Calculated properties

Within ωB97X-D3(BJ), gaseous FeBr2(CO)4⁻ (doublet, anion of: dibromotetracarbonyliron) is found to have a largest carbon–iron–carbon bond angle of 179 degrees.